First-principles data

Q: What does DFT (r2SCAN) give for a Zn atom (bonded to 4 O; 3.68 Å from the defect) at interstitial H (charge -1; as a hydroxyl; nearest metals Zn at 2.2 Å, Ga at 2.4 Å, Ga at 2.6 Å, In at 2.7 Å and Ga at 3.1 Å) in InGaZnO4 (amorphous) (remark: such values missed their lab check; a learned potential made the glass; the structure isn't a minimum in HSE06; metals trap two of the electrons, and in HSE06 such forms are almost never as stable as charge +1; includes a lasting rearrangement of the glass)?
A: The ⁶⁷Zn quadrupole coupling constant (C_Q) is -12.5 MHz and the asymmetry parameter of the nuclear quadrupole interaction is 0.34.

Task: estimate the detailed balance with unit sticking on RPBE//rev-vdW-DF2 result for CH2CHCCH/θ-CuAl2(001) (Al-terminated) (remark: the same calculation in rev-vdW-DF2 missed its lab check on binding energies).
Answer: log10 of the desorption rate constant in s⁻¹ at 200 °C 0.1, log10 of the desorption rate constant in s⁻¹ at 300 °C 3.4 and log10 of the desorption rate constant in s⁻¹ at 400 °C 5.7

Task: estimate the LAK on r2SCAN geometries result for a Zn atom (bonded to 4 O at 1.97 to 2.07 Å) in amorphous In-Zn-O with In:Zn = 1:2 (quenched sample no. 1, free of defects) (remark: such values missed their lab check; a learned potential made the glass).
Answer: ⁶⁷Zn quadrupole coupling constant (C_Q) -17.5 MHz

Q: What does DFT (r2SCAN) give for a neutral titanium monovacancy in TiAlN2 (I41/amd) (reconstructed geometry, one Al leaves its site to form an antisite Al_Ti, μ_Ti = μ(pure Ti)) (remark: not checked against measurements)?
A: The energy of formation is 2.19 eV.

Q: What does transition-state theory on HSE06-D3(BJ)//r2SCAN+rVV10 give for MoCl5 adsorbed on a full inhibitor layer of ethanol (bound by EtOH + OH* → C2H5O* + H2O; 3.4 per nm²), less one molecule per cell, on a-MoO3 surface (4.1 OH nm⁻²) representing the native oxide of molybdenum (1.46 nm² supercell, gas pressure 10 Pa) (remark: not checked against measurements; one patch of a glass that a learned potential made; with estimated vibrations)?
A: The lg θ_eq for molecular adsorption at 400 °C, with no reactions considered is -5.0.

Task: estimate the rev-vdW-DF2 with HSE06 band edges result for interstitial F in HfSiO4 (I41/amd) (with the pure elements as reservoirs) (remark: a lower state may be missing; not checked against measurements).
Answer: ΔH_f (E_F = E_VBM + E_g/2) -0.35 eV and favoured charge state with the Fermi energy at the middle of the band gap -1 e

Q: What does r2SCAN+rVV10 give for hexagonal wurtzite ZnO with 2.08% anion-site S doping (supercell of Zn48O47S, σ_ij = 0 for all components) (remark: not checked against measurements)?
A: The a-axis length is 3.236 Å and the cell length c is 5.217 Å.

Task: estimate the DD-RSH-CAM result for a ruthenium interstitial in monoclinic diarsenic triselenide (P21/c) (remark: a lower state may be missing; less sure for a partly filled d or f shell; this method missed its lab check).
Answer: (+2/+1) double donor level above the valence band 0.98 eV, (+2/+1) double donor level below the conduction band 1.21 eV, (+1/0) donor level above the valence band 1.28 eV, donor ionization energy (+1/0) 0.90 eV, (0/-2) transition level above the valence band 1.55 eV and (0/-2) transition level below the conduction band 0.64 eV

Q: What does RPBE//r2SCAN+rVV10 give for the etch step (*Ge)(*GeH)(*Si)Si(OH) + HF(g) → (*Ge)(*GeH)SiF(OH) + *SiH (HF breaking the Si-Si back bond) on (100) surface of Si0.5Ge0.5 whose dimers each carry OH on silicon and H on germanium, on alternate sides of the row (central Si, starting bonds to O/Si/Ge/Ge = 1.66/2.36/2.40/2.47 Å, dissociation of the 2.36 Å bond, 1.22 nm² per cell) (remark: not checked against measurements; one random arrangement of the alloy)?
A: The reactant adsorption energy (negative if bound) is -0.35 eV and the energy change on forming the product from the separated reactants is -0.51 eV.

Task: estimate the DFT (r2SCAN) result for aluminium (Fm-3m) ((111)[11-2] shear test under a steady hydrostatic tensile preload of 2 GPa, otherwise free to deform, stress and strain zeroed after preloading) (remark: not checked against measurements; approximate; only a few wavevectors were tested).
Answer: ideal strength (true stress, limited by phonon instability) 3.59 GPa and engineering shear strain at the onset of instability 15.3 %

Q: What does DFT (r2SCAN) give for the Si adatom on Si-terminated C49 HfSi2(021) (ideal cut) (remark: not checked against measurements; another, rearranged cut of this plane is lower; this ideal face wouldn't be stable in equilibrium)?
A: The E_f,eff (300 °C, stoichiometric bulk reference) is -0.46 eV.

Q: What does r2SCAN+rVV10//rev-vdW-DF2 give for NH3/RuSi(110), CsCl-type, Ru/Si-terminated surface (in-plane cell area 0.97 nm²) (remark: not checked against measurements)?
A: The coverage-averaged adsorption energy at 1.0/nm², per adsorbate, negative when stable is -1.10 eV, the coverage-averaged adsorption energy at 2.1/nm², per adsorbate, negative when stable is -1.03 eV, the coverage-averaged adsorption energy at 3.1/nm², per adsorbate, negative when stable is -0.93 eV, the coverage-averaged adsorption energy at 4.1/nm², per adsorbate, negative when stable is -0.87 eV, the coverage-averaged adsorption energy at 5.1/nm², per adsorbate, negative when stable is -0.75 eV and the coverage-averaged adsorption energy at 6.2/nm², per adsorbate, negative when stable is -0.65 eV.

Task: estimate the DFT-PBEsol result for Mo_5 on tetragonal W2N (β-Mo2N type), clean (001) surface (unreacted with the surface) (remark: the same calculation in r2SCAN+rVV10 missed its lab check; rests on an intact structure that is metastable against reacting with the surface; the surface is metastable, as it has a lower form).
Answer: energy of the heaped or upright form less the flat-lying form 0.16 eV

Q: What does CCSD(T)//ωB97X-D3(BJ) give for cleavage of the PH(NH2)–H bond in gas-phase PH2(NH2) (remark: not checked against measurements; a structure keeps a stray imaginary mode)?
A: The 0 K bond dissociation energy is 3.18 eV.

Q: What does ωB97X-D3(BJ) give for gaseous Cr(CO)3 (name: tricarbonylchromium) (remark: a ground state's spin is unsure)?
A: The shortest Cr–C bond length (central atom to ligand) is 1.959 Å, the largest Cr–C separation between centre and ligand is 1.989 Å, the θ_min(C–Cr–C) is 102 ° and the largest carbon–chromium–carbon bond angle is 155 °.

Task: estimate the r2SCAN on HSE06 geometries result for a native zirconium interstitial in monoclinic zirconium(IV) oxide (charge +1, spin 1/2, about C1 symmetry, nucleus: Zr with 7 O at 2.05 to 2.28 Å, 5.32 Å from the atom with the most spin).
Answer: net spin within the atom's Voronoi cell 0.006 electrons

Task: estimate the r2SCAN-D4//ωB97X-D3(BJ) result for gaseous TaCl2Br⁻ (quartet, anion of: bromodichlorotantalum).
Answer: change in electronic energy from quartet to doublet 0.24 eV

Q: What does ωB97M-V without VV10//ωB97X-D3(BJ) give for gaseous TeO2(OH) (name: hydroxodioxotellurium)?
A: The μ_tot is 2.71 D.

Task: estimate the optB88-vdW//r2SCAN+rVV10 result for the reaction O-H* + Ru(tmm)(CO)3 → O-Ru(CO)3(tmm·H)* (Ru(tmm)(CO)3 = tricarbonyl(trimethylenemethane)ruthenium) at a full inhibitor layer of aniline (bound by aniline + OH* → C6H6N* + H2O; 4.2 per nm²), less one molecule per cell, on a-HfO2 with a surface OH coverage of 6.7 per nm² (A = 1.19 nm² per cell) (remark: not checked against measurements; one patch of a glass that a learned potential made).
Answer: E_TS relative to the separated reactants 2.32 eV, ΔE‡ (from the adsorbed state) 3.02 eV, ΔE_TS, inhibited minus uninhibited surface, each at its best site 2.06 eV and E(adsorbed products) − E(separated reactants) 1.02 eV

Q: What does RPBE-D3//r2SCAN+rVV10 give for benzaldehyde adsorbed on amorphous SiO2 with 4.1 OH per nm² (coverage 0.69 per nm², reacted: its O on 1 Si, 1 of its C on 1 O, inserted into a surface bond, and in the surface 1 Si-O bond opened) (remark: the same calculation in r2SCAN+rVV10 missed its lab check; one small patch, and a learned potential made the glass; the surface is metastable, as it has a lower form; other products may be lower)?
A: The energy change on reactive adsorption of the gas-phase molecule (negative if exothermic) is -1.05 eV.

Q: What does rev-vdW-DF2 give for CH3Br adsorbed on Mo(110)?
A: The ΔE_ZPE,ads is -0.01 eV, the q_Bader(ads) is -0.13 e, the Δφ on adsorption at 1.12 nm² per adsorbate is -0.70 eV and the highest adsorbate normal-mode frequency (harmonic approximation) is 3118 cm^-1.

Task: estimate the collision theory for hard spheres 5 Å across result for the bimolecular oxidative-addition reaction between RhCl(PF3)(g) and H2(g) producing RhH2Cl(PF3)(g) (remark: not checked against measurements; no saddle was found, and the real rate may be far lower; one step's saddle wasn't found in DFT; needs a change of spin, so may be far slower; may be far slower at low pressure).
Answer: singlet-channel upper bound on log₁₀[k_∞(100 °C)/(cm³ molecule⁻¹ s⁻¹)] -8.8, singlet-channel upper bound on log₁₀[k_∞(200 °C)/(cm³ molecule⁻¹ s⁻¹)] -8.8, singlet-channel upper bound on log₁₀[k_∞(300 °C)/(cm³ molecule⁻¹ s⁻¹)] -8.7 and singlet-channel upper bound on log₁₀[k_∞(400 °C)/(cm³ molecule⁻¹ s⁻¹)] -8.7

Q: What does scalar-relativistic PBE0 give for the Sn–Ba pair (neutral atoms, isolated) (lowest-lying state found, classical elastic scattering, repulsive part of the interaction, vs. relative kinetic energy) (remark: not checked against measurements)?
A: The transport cross section at 100 eV is 6.11 Å², the transport cross section at 300 eV is 3.80 Å², the transport cross section at 1000 eV is 2.13 Å² and the transport cross section at 3000 eV is 1.13 Å².

Task: estimate the LC-ωPBE-D3(BJ)/SMD//B3LYP-D4 with no outer waters result for the aqueous complexation of [Ru(H2O)6]³⁺ with the dianion C2H2O2S²⁻ yielding [Ru(C2H2O2S)(H2O)4]⁺ plus 2 H2O (ligand, in any protonation state: thioglycolate) (remark: the same calculation in ωB97M-V/SMD missed its lab check; the method's mean absolute error on like measurements is 8.8 log units).
Answer: lg K for complex formation at 25 °C 49.2